Computed values

2H-tungsten diselenide by GFN1-xTB (tight binding) -> lowest optical phonon frequency at Γ (imaginary shown as negative) 23.72 cm⁻¹
fluorite-type cobalt disilicide (Fm-3m), +3% shear strain between [001] and [110] by PET-MAD-S 1.6 (machine-learned potential) -> lowest optical phonon frequency at Γ (imaginary shown as negative) 297.3 cm⁻¹
B6P (boron subphosphide) (R-3m), +1% biaxial strain in the (10-10) plane by DFT (PBEsol) -> lowest optical phonon frequency at Γ (imaginary shown as negative) 323.3 cm⁻¹, orientationally averaged electronic relative permittivity εr,∞ 7.623, directionally averaged long-wavelength refractive index 2.761; vs lab value: unstrained B6P (R-3m): refractive index = 2.8 (at 589 nm, in the basal plane, 300 K)
Hf1 Mo3 N4 (Cmmm) by vdW-DF-C09 -> lowest optical phonon frequency at Γ (imaginary shown as negative) -291.4 cm⁻¹
Bi2 Ge1 Se1 Te3 (Imm2) by PET-OMAD-S (machine-learned potential) -> lowest optical phonon frequency at Γ (imaginary shown as negative) -64.69 cm⁻¹
C1 Nb1 O1 V1 (R3m) by PET-OMAD-S (machine-learned potential) -> lowest optical phonon frequency at Γ (imaginary shown as negative) 211.9 cm⁻¹
GaS (gallium(II) sulfide), freestanding sheet, on the lattice of GaSe by PET-MAD-S 1.6 (machine-learned potential) -> lowest optical phonon frequency at Γ (imaginary shown as negative) 66.62 cm⁻¹
Bi2 Cd1 Mg2 (P-3m1) by PET-OMat-S (machine-learned potential) -> lowest optical phonon frequency at Γ (imaginary shown as negative) 47.85 cm⁻¹
GaAl2PAs2 (I-4m2) by PBE+D3(BJ) -> lowest optical phonon frequency at Γ (imaginary shown as negative) 78.46 cm⁻¹
Al1 Cu3 (P4/mmm), -3% uniaxial strain along [001] by PET-OMat-S (machine-learned potential) -> lowest optical phonon frequency at Γ (imaginary shown as negative) 143.9 cm⁻¹
ordered Cd0.5Hg0.5S0.5Se0.5 (P3m1) by r2SCAN meta-GGA -> lowest optical phonon frequency at Γ (imaginary shown as negative) 18.62 cm⁻¹
MoWS4, sheet by Stillinger-Weber (force field) -> lowest optical phonon frequency at Γ (imaginary shown as negative) 141.7 cm⁻¹